DFT results

| crystal | space group | case | functional | remark | result |
|---|---|---|---|---|---|
| α-quartz SiO2 | P3221 | C on O's site next to interstitial H, in its lowest form at each charge | DD-r2SCAN | the supercell may bias an open shell's anisotropy; not checked against measurements | lowest principal elastic dipole moment at charge 0 (positive sign: defect expands the lattice) 0.2 eV; second-largest principal component of the elastic dipole tensor for charge state 0 (positive if the defect expands the lattice) 0.6 eV; highest principal component of the elastic dipole tensor, P_max (charge state 0, positive for expansion of the host) 6.6 eV |
| wurtzite gallium nitride | - | vacancy-Fe pair (Vac(N)–Fe(Ga)), charge +2, spin 2, about Cs symmetry, nucleus: N with 3 Ga at 1.92 to 1.96 Å and 1 Fe at 1.93 Å, 1.93 Å from the atom with the most spin | r2SCAN on HSE06 geometries | - | quadrupolar coupling constant C_Q for nitrogen-14 -0.78 MHz; spin-up minus spin-down electron count in the atom's Voronoi cell 0.151 electrons |
| wurtzite Al₀.₆₇Sc₀.₃₃N doped with Hf (6.25% of cation sites), charge-compensated by cation vacancies (2.08% of cation sites) | - | zero external stress, random alloy modelled by one Al₂₈Sc₁₆Hf₃N₄₈ SQS, no domain walls | r²SCAN | not checked against measurements | e33 2.57 C m⁻²; e31 -0.63 C m⁻²; e15 -0.19 C m⁻²; e31,f -2.33 C m⁻² |
| an isolated pair of neutral Al and Kr atoms | - | lowest electronic state found, spin-unrestricted | scalar-relativistic r2SCAN | - | ⟨S²⟩ value at R = 3 Å 0.76; ⟨S²⟩ value at R = 3.25 Å 0.76 |
| nickel monoaluminide (NiAl) | Pm3̄m, no. 221 | vacancy-assisted Ge migration, on the Al sublattice, in a pair with one Al vacancy | RPBE on r2SCAN geometries | not checked against measurements; an upper bound; activation energies built on it missed their lab check | 3D migration barrier 1.75 eV; highest transition-state energy among the impurity hops, referenced to the ground-state impurity–vacancy complex 1.25 eV |
| zinc blende GaN with Nd on 8.33% of the cation sites | - | stress-free, one quasi-random Ga44Nd4N48 cell | r²SCAN | not checked against measurements; sensitive to the k-mesh or electronic state | relative energy (wurtzite phase = 0) 21.4 meV per formula unit |
| FeSi-type PdGa | - | r2SCAN-relaxed structure | r2SCAN + SOC + Boltzmann transport with a constant mean free path | not checked against measurements | transverse ordinary magnetoresistance Δρ/ρ_0 (three-axis mean, B × mean free path = 100 T·nm) 2.4 %; transverse ordinary magnetoresistance Δρ/ρ_0 (three-axis mean, B × mean free path = 1000 T·nm) 74 %; orbital magnetoresistance with field parallel to current (average of three axes, B times mean free path = 100 T nm) 0.65 %; orbital magnetoresistance with field parallel to current (average of three axes, B times mean free path = 1000 T nm) 11 % |
| 2H-WS2 | P63/mmc | interstitial Cr | HSE06 | - | nearest-neighbour Cr–S distance, charge state +2 2.43 Å; nearest-neighbour Cr–S distance, charge state +1 2.48 Å |
| a-Si₃N₄ slab terminated by NH₂ (4.3 nm⁻²) and NH (4.3 nm⁻²) | - | Mo(CO)6 adsorbed on a full inhibitor layer of benzotriazole (bound by benzotriazole + NH2* → C6H4N3* + NH3; 3.4 per nm²), less one molecule per cell,, 1.16 nm² periodic slab model | rev-vdW-DF2//r2SCAN+rVV10 | not checked against measurements; one patch of a glass that a learned potential made; the slab has a lower form | energy of molecular adsorption, with negative values meaning bound -0.54 eV |
| gas-phase reaction MoCl5(AsH3) → MoCl5 + AsH3 | - | - | a collision-limit estimate on ωB97M-V//PBE0-D3(BJ) | not checked against measurements | log10 k_∞ (s⁻¹), upper bound, 200 °C 11.9; log10 k_∞ (s⁻¹), upper bound, 300 °C 12.7 |
| wurtzite Al₀.₇₅Sc₀.₂₅N doped with Hf (18.8% of cation sites), charge-compensated by cation vacancies (6.25% of cation sites) | - | zero external stress, random alloy modelled by one Al₂₄Sc₁₂Hf₉N₄₈ SQS, no domain walls | r2SCAN+rVV10 | - | piezoelectric tensor component e33 at fixed internal coordinates -0.08 C m⁻²; ionic contribution to the piezoelectric coefficient e33 4.38 C m⁻²; unrelaxed-ion elastic constant C33 357 GPa |
| Si(100)-(2×1):Cl with one Cl on each dimer atom | - | etch step (*Si)2(*SiCl)GeCl + HCl(g) → (*Si)(*SiCl)GeCl2 + *SiH (HCl breaking the Ge-Si back bond; Ge in place of the reacting Si atom), in-plane supercell area: 1.18 nm2 | r2SCAN+rVV10 | this method missed its lab check on barriers; a lower path may exist | E_a from the adsorbed state 1.71 eV; E_TS − E_separated reactants 1.53 eV; activation energy of the reverse reaction 1.11 eV; overall energy barrier (largest energy rise from any state to any later state) 1.71 eV |
| C–Si bond scission of adsorbed SiC to C* and Si* on Ir(211) | - | - | harmonic transition-state theory on rev-vdW-DF2 | this method missed its lab check on barriers | log10(k_f/s⁻¹) at 200 °C 9.1; log10(k_f/s⁻¹) at 300 °C 9.8; log10(k_f/s⁻¹) at 400 °C 10.3; log10 k_b (s⁻¹ per site, unit coverages) at 300 °C 2.3 |
| Mo substituting for Si at the coincidence interface of tetragonal MoSi2(110) with N-terminated wurtzite AlN(000-1) | - | antisite areal density 1/0.71 nm⁻², 4:9 coincidence-site supercell, twisted by 0.1°, with -2.8% and -3.1% strain on AlN | r²SCAN | this method missed its lab check; an idealized interface, with no sites tried inside the AlN; the conductor would break within itself first; the fracture surfaces are metastable | Rice–Wang cohesion change ΔW_sep per antisite atom on the MoSi₂ fracture surface (negative means embrittling, positive means strengthening) -0.87 eV; ΔW_sep/A, antisite atom on the MoSi₂ fracture surface -0.20 J/m2 |
| FeSi-type cobalt monosilicide | - | substitutional vanadium on the Co site | PBEsol | not checked against measurements | hydrostatic strain-induced shift in formation energy at ΔV/V = -1.5% 142 meV; hydrostatic strain-induced shift in formation energy at ΔV/V = +1.5% -138 meV; formation energy shift under -2% in-plane biaxial strain on (001) 238 meV; formation energy shift under +2% in-plane biaxial strain on (001) -214 meV; strain-induced shift in formation energy, uniaxial stress along [100], ε = -1% 42 meV; strain-induced shift in formation energy, uniaxial stress along [100], ε = +1% -40 meV |
| amorphous phase of In-Ga-Zn-O with 5:1:6 cation stoichiometry | - | Zn atom (bonded to 5 O at 1.96 to 2.17 Å), defect-free, melt-quenched sample 3 | r2SCAN with semicore states | such values missed their lab check; a learned potential made the glass; the sign means little, as η is near 1 | ⁶⁷Zn quadrupolar coupling constant C_Q 25.7 MHz |